GGA-PBEsol run on hexagonal Ni5Pr [P6/mmm], +2.4% (0001) biaxial strain, out-of-plane dimension fixed (remark: doubtful: the cells may differ in a second way, such as a distortion that only some of them made, so their differences needn't come from the stated change) finished: mean density of states in a window of roughly ±0.2 eV centred on E_F = 2.549 states/eV per atom
GGA-PBEsol run on rhombohedral Sn4CuPd2 [R-3m], +3% (11-20) biaxial strain, out-of-plane dimension fixed finished: mean density of states in a window of roughly ±0.2 eV centred on E_F = 0.401 states/eV per atom, strain energy per atom = 22.39 meV atom⁻¹, direction-averaged in-plane stress σ_ip (positive for tension) = 5.371 GPa
HSE run on MnGa2Al6 [P-62m] (remark: doubtful) finished: mean density of states in a window of roughly ±0.2 eV centred on E_F = 0.223 states/eV per atom
r2SCAN+D3(BJ) run on rhombohedral InGeP [R3m] finished: mean density of states in a window of roughly ±0.2 eV centred on E_F = 0.287 states/eV per atom, ⟨v_F⟩ = 8.161 10⁵ m/s
rVV10 run on In3S4 [C2/m] finished: mean density of states in a window of roughly ±0.2 eV centred on E_F = 0.207 states/eV per atom
BLYP run on tetragonal Rh3Mn2In [P4/mmm], [001] axis strained uniaxially by +0.8% finished: mean density of states in a window of roughly ±0.2 eV centred on E_F = 0.633 states/eV per atom, electron spin polarization in an energy window around E_F = 71.23 %, highest spin magnetic moment among all atomic sites = 3.411 Bohr magnetons
HSE06+D3(BJ) run on sudovikovite (PtSe2), +5.4% [1-100]/[11-20] shear strain finished: mean density of states in a window of roughly ±0.2 eV centred on E_F = 0.072 states/eV per atom
MS2 run on tetragonal CdAg4Sc5 [P4/mmm], keeping the Sc5Ag4In lattice finished: mean density of states in a window of roughly ±0.2 eV centred on E_F = 0.761 states/eV per atom
GGA-PBEsol run on hexagonal NbC [P-6m2], [0001] axis strained uniaxially by -1.6% finished: mean density of states in a window of roughly ±0.2 eV centred on E_F = 0.812 states/eV per atom, ⟨v_F⟩ = 3.652 10⁵ m/s, strain energy per atom = 6.302 meV atom⁻¹, uniaxial stress (tension positive) = -10.80 GPa
BLYP run on tetragonal BiSnInMg [P4mm] finished: mean density of states in a window of roughly ±0.2 eV centred on E_F = 0.436 states/eV per atom, ⟨v_F⟩ = 8.032 10⁵ m/s
r²SCAN run on BaO4 [P2/m], on the lattice of SrO4 (remark: doubtful: a missing or small moment may come from starting with too little spin, or none) finished: mean density of states in a window of roughly ±0.2 eV centred on E_F = 1.240 states/eV per atom
GGA-PBEsol run on rhombohedral PtPu [R-3m] (remark: not the ground state) finished: mean density of states in a window of roughly ±0.2 eV centred on E_F = 2.284 states/eV per atom, ⟨v_F⟩ = 2.545 10⁵ m/s, electron spin polarization in an energy window around E_F = 46.30 %, VRH shear modulus G = 48.52 GPa, Young's modulus E in the Hill approximation = 128.5 GPa, highest spin magnetic moment among all atomic sites = 3.926 Bohr magnetons
MS0 run on tetragonal Al4Ru2PtCo [P4mm], keeping the CoPtNi2Al4 lattice finished: mean density of states in a window of roughly ±0.2 eV centred on E_F = 0.396 states/eV per atom
GGA-PBEsol run on monoclinic Al5Cu2NiRh2 [Cm] finished: mean density of states in a window of roughly ±0.2 eV centred on E_F = 0.395 states/eV per atom
revTPSS run on Pd5TlSb [P4/mmm] finished: mean density of states in a window of roughly ±0.2 eV centred on E_F = 0.189 states/eV per atom
WC run on tetragonal RuTa [P4/mmm], -0.5% (100) biaxial strain finished: mean density of states in a window of roughly ±0.2 eV centred on E_F = 1.007 states/eV per atom, ⟨v_F⟩ = 4.791 10⁵ m/s